{"compound": "Ca2H3PO6", "space_group": "P-62m", "system": "+3.6% uniaxial strain along [0001], other dimensions held", "method": "DFT-r2SCAN", "E_strained − E_unstrained [meV atom⁻¹]": 4.709, "uniaxial stress (tension positive) [GPa]": 3.901}
{"compound": "LiAgNi2O4", "space_group": "P63/mmc", "method": "DFT-r2SCAN", "magnetization M [μB per atom]": 0.25}
{"compound": "NbYO4", "space_group": "P21/c", "system": "-1.2% uniaxial strain along [001]", "method": "DFT-PBE", "calculated Eg (direct) [eV]": 2.205, "lab value": "unstrained NbYO4 (C2/c): optical gap = 4.3 eV (luminescence excitation spectrum)"}
{"compound": "hP6-WB2", "method": "r²SCAN+rVV10", "average DOS within approximately ±0.2 eV of the Fermi level [states/eV per atom]": 0.114}